DFT results

pristine Ru(0001), reaction HfCp(NMe2)3 → C11H22HfN3* + H* (by C-H scission; HfCp(NMe2)3 = (cyclopentadienyl)tris(dimethylamido)hafnium) at a full inhibitor layer of 3-hexyne (bound by hexyne → C6H9* + ½ H2; 3.2 per nm²), less one molecule per cell,, 1.57 nm² cell, gas at 10 Pa / transition-state theory on rev-vdW-DF2//r²SCAN+rVV10 (remark: not checked against measurements; assumes that the H is carried off; with estimated vibrations) / log10(net TOF / s⁻¹) at 150 °C, without competing reactions: -11.3 / log10(net TOF / s⁻¹) at 250 °C, without competing reactions: -10.5 / log10(net TOF / s⁻¹) at 350 °C, without competing reactions: -9.9
pair of neutral Ag and Cs atoms in vacuum, lowest electronic state found, relative to the separate atoms / scalar-relativistic MP2 (remark: not checked against measurements) / E_int at R = 0.45 Å: 4756.1 eV / E_int at R = 0.5 Å: 3524.9 eV / E_int at R = 0.6 Å: 1992.0 eV / E_int at R = 0.7 Å: 1163.9 eV / E_int at R = 0.8 Å: 726.5 eV / E_int at R = 0.9 Å: 462.4 eV
hexagonal lanthanum sesquioxide, C replacing La, charge +3, spin 1, about C1 symmetry, nucleus: O with 5 La at 2.70 to 2.79 Å and 2 O at 2.94 to 2.99 Å, with the most spin / DD-PBE0 on HSE06 geometries (remark: a lower, rearranged state exists; not fully relaxed) / isotropic ¹⁷O HFCC: -18.7 MHz / anisotropic ¹⁷O hyperfine coupling constant b (A∥ = a + 2b): -63.6 MHz / ¹⁷O CQ: -16.1 MHz / net unpaired spin inside the atomic Voronoi polyhedron: 0.905 electrons
SrRuO3/t-BaTiO3 (P4mm)/SrRuO3 (001) junction with RuO2-terminated electrodes at zero bias (short circuit), 17 cation planes thick, ending in BaO, at -3% biaxial strain, cubic perovskite SrRuO3 strained to fit the film, abrupt single-domain model, at the interface that the polarization points away from / r²SCAN+rVV10 (remark: not checked against measurements) / interface distance d from the film's terminal cations to the electrode's first atomic layer: 2.19 Å / intralayer buckling of the electrode's 1st layer: 0.11 Å / σ_Bader (electrode half next to the interface): -0.74 e/nm² / avg. Bader charge, outermost film O: -1.17 e / maximum protrusion of film oxygen beyond the film's outermost cations: 0.15 Å
clean NiAl(110), surface Al atom (bonded to 6 Ni and 3 Al, and to Cl of the adsorbate; 0.1 Å above the adsorbate-free surface's top heavy atom; one of 4 alike) beside intact adsorbed SnCl4, coverage 1.08 per nm² / PBEsol ΔSCF on r²SCAN+rVV10 geometries (remark: its lab check passed, but had no case like this; partly dissociated, with a bond stretched by over 18%; at best metastable, as a reacted form is lower) / Al 2p3/2 chemical shift referenced to the substrate's own Al 2p3/2 line: 0.32 eV
Si2N2O in Cmc21, vacancy of N, in its lowest form at each charge / r²SCAN (remark: the same atoms are lower as another defect; not checked against measurements) / (0/−) level relative to the valence band maximum: 3.02 eV / dε(0/-1)/dP, referenced to the VBM: 24 meV/GPa / pressure coefficient of the energy separation from the (0/-1) level up to the CBM: 42 meV/GPa
an interstitial O2 molecule in amorphous In-Ga-Zn oxide (In:Ga:Zn = 5:1:6), at a site beside a void where it rests at charge 0 as a triplet O2 molecule, with O bonded to Zn at 2.41 Å, and O bonded to Zn at 2.44 Å, Zn at 2.47 Å, Fermi level at the conduction band minimum, against O2 gas / HSE06 (relaxed in HSE06) (remark: a learned potential made the glass; not checked against measurements, and a related check on crystals missed; without dispersion; one site in one model) / charged-state formation energy (q = 0): 1.35 eV / charged-state formation energy (q = -1): 0.70 eV / charged-state formation energy (q = -2): 0.60 eV
amorphous oxide of In and Zn in the atomic ratio 1:1, O atom (bonded to 3 Zn; to 1 In and 3 Zn without the defect; 3.11 Å from the defect) at interstitial H (charge -1; as a hydroxyl; nearest metals Zn at 2.7 Å, In at 2.7 Å, In at 2.8 Å, Zn at 2.8 Å and In at 3.0 Å) / LAK on r²SCAN geometries (remark: such values missed their lab check; a learned potential made the glass; it may ionize in a larger cell; metals trap two of the electrons, and in HSE06 such forms are almost never as stable as charge +1; includes a lasting rearrangement of the glass) / ¹⁷O NMR quadrupolar coupling parameter C_Q: 3.21 MHz
amorphous Al2O3 with 7.2 OH per nm², reaction [C4H4N]* + MoO2Cl2 → Cl* + [C4H4N]MoO2Cl at a full inhibitor layer of pyrrole (bound by pyrrole + OH* → C4H4N* + H2O; 2.7 per nm²), less one molecule per cell,, 1.11 nm² cell / HSE06-D3(BJ)//r²SCAN+rVV10 (remark: not checked against measurements; from a constrained structure, not a true saddle; one patch of a glass that a learned potential made; the slab has a lower form) / transition-state energy referenced to the reactants at infinite separation: 0.08 eV / Ea from the adsorbed state: 1.30 eV
the gas-phase reaction Mo(NtBu)2(NMe2)2 + HF → Mo(NtBu)2F(NMe2) + HNMe2 / r²SCAN-D4//PBE0-D3(BJ) (remark: not checked against measurements) / reaction enthalpy ΔHr at T = 298 K: -65.6 kJ/mol
COH adsorbed on N/Ti-terminated TiN(100) / RPBE//rev-vdW-DF2 (remark: the same calculation in rev-vdW-DF2 missed its lab check) / formation energy referenced to gas-phase CH4, H2O and H2: 3.59 eV
gaseous VBr2⁺, triplet, cation of: vanadium dibromide / r²SCAN-D4//ωB97X-D3(BJ) (remark: the singlet is spin-contaminated, so the true gap is probably about twice this) / singlet–triplet electronic energy gap (ES − ET): 0.43 eV